## ScPb2TaO6 (P21/c)
r²SCAN+rVV10 results
computed energy band gap: 2.98 eV

## Ge2Nb (#139), (001) plane strained biaxially by +1.5%, remaining dimensions unchanged
hybrid DFT (HSE06) results
computed energy band gap: 0.00 eV
experiment: unstrained Ge2Nb (phase not stated): band gap = 0 eV (metallic, no gap)

## C5Ti2WZr2 (#166)
BEEF-vdW results
computed energy band gap: 0.00 eV

## Be2Cd2SSe4Zn (#1), Cm ordering, 42% unlike pairs
hybrid DFT (HSE06) results
computed energy band gap: 2.56 eV

## Cu2ScZn (#221)
AM05 results
computed energy band gap: 0.00 eV

## Al2KO6Ta (#148)
DFT-LDA results
computed energy band gap: 4.20 eV

## AgMoNiRh (#99)
hybrid DFT (HSE06) results
computed energy band gap: 0.00 eV

## CsAlS2 (C2/c)
GW (G0W0@HSE06) results
computed energy band gap: 5.66 eV

## HfFe2 (Fd-3m)
DFT (r2SCAN) results
computed energy band gap: 0.00 eV

## C5H4N2O3S2 (#2), -1.2% (001) biaxial strain
DFT (r2SCAN) results
computed energy band gap: 2.31 eV

## Al10MgO16 (#160), -0.8% [1-100] uniaxial strain
PBE0 results
computed energy band gap: 7.39 eV

## ordered ZrRhSb0.25As0.75 (#215), -2.25% [001] uniaxial strain
DFT (PBEsol) results
computed energy band gap: 1.10 eV